Computed values

## Al10CuIrW4 (space group P4/mmm, #123), neutral Cu on the W site (site 2 of 3), relative to the pure elements, supercell of 32 atoms
MS-PBEl results
remark: doubtful: it includes the strain energy of another functional's geometry
defect formation energy: -0.43 eV

## Al3InP3As (space group Pm, #6)
PET-OMat-S (machine-learned potential) results
elastic Debye temperature: 406.9 K

## RuMgAs (space group P-62m, #189)
PET-MAD-S 1.6 (machine-learned potential) results
bulk modulus: 127 GPa

## Heusler GaRu2V(110) slab, 4.2 Å thin film
optB88-vdW results
work function: 4.98 eV

## InLa2CaO (space group P4/mmm, #123), neutral Ca on the La site, cell size N_atoms = 30
r2SCAN+D3(BJ) results
density of states within about 0.4 eV of the Fermi level: 0.498 states/eV per atom

## Bi2Se3 (space group Cm, #8)
r2SCAN+D3(BJ) results
shear modulus (Hill average): 18.05 GPa
Young's modulus (Hill average): 45.87 GPa
Poisson's ratio (Hill average): 0.271
experiment: Bi2Se3 (R-3m): Young's modulus = 58.6 GPa (thin film on sapphire, approximate value)

## AlTiLaGe2 (space group I-4m2, #119), vanadium dopant on a Ti site, site fraction 1/5
r2SCAN results
density of states within about 0.4 eV of the Fermi level: 0.650 states/eV per atom
spin polarisation near the Fermi level: 1.83 %
net spin moment of the cell: 1.809 μB
largest spin moment on one atom: 2.293 μB

## LaBaTe2 (space group R-3m, #166)
HSE06 results
remark: doubtful: it includes the strain energy of another functional's geometry
energy of formation: -1.90 eV/atom

## LiNaH2S2 (space group C2, #5)
r2SCAN results
lattice constant a: 5.763 Å
lattice constant b: 5.758 Å
lattice constant c: 6.665 Å

## HfO2 (space group P42/nmc, #137), W dopant on a Hf site, W doping level: 12.5%
r2SCAN results
net spin moment of the cell: 2 μB
largest spin moment on one atom: 1.100 μB

## AlPrH6(11-20) slab (space group R-3m, #166), 6.3 Å thin film
PBEsol results
largest spin moment on one atom: 1.842 μB

## Mo9Ta2(100) slab (space group P-1, #2), 15.5 Å thin film
EAM (force field) results
surface energy: 2.41 J/m2

## wolframite-type TaGaO4, Fe dopant on a Ga site, site fraction 1/4
BEEF-vdW results
net spin moment of the cell: 5 μB
largest spin moment on one atom: 3.998 μB

## MoW3Si8 (space group P4/mmm, #123), Ti dopant on a Mo site, site fraction 1/4
r2SCAN results
lattice constant a: 3.207 Å
lattice constant c: 15.66 Å
mean distance from the doped site to its 10 nearest neighbours: 2.605 Å
change in volume per atom: 0.150 %

## Al3Pd2Sc3Si(10-10) slab (space group P-62m, #189), 18.4 Å thin film
r2SCAN results
density of states within about 0.2 eV of the Fermi level: 0.441 states/eV per atom

## Zr6Si2O15F (space group P1, #1), near pair
HSE03 results
remark: doubtful: a hybrid seldom loses a moment, so this one has probably kept a false state from its start
calculated widest gap near the Fermi level: 4.203 eV
calculated gap between filled and empty levels: 0.630 eV
net spin moment of the cell: 0.000 μB
largest spin moment on one atom: 0.469 μB